Computed values

| crystal | system | functional | ¹⁷O quadrupole coupling constant [MHz] | integrated spin magnetization in the atom's Voronoi volume [electrons] |
|---|---|---|---|---|
| monoclinic ZrO2 | Zr-site Mo, charge -1, spin 3/2, about C1 symmetry, nucleus: O with 3 Zr at 2.14 to 2.25 Å and 1 Mo at 2.16 Å, 2.16 Å from the atom with the most spin | r2SCAN on HSE06 geometries | -1.58 | 0.060 |
| hafnon (HfSiO4) | La–Al complex (La_Hf–Al_Si), charge -1, spin 1/2, about C1 symmetry, nucleus: O with 1 Al at 1.75 Å and 2 Hf at 2.05 to 2.80 Å, with the most spin | r2SCAN on HSE06 geometries | -11.6 | 0.636 |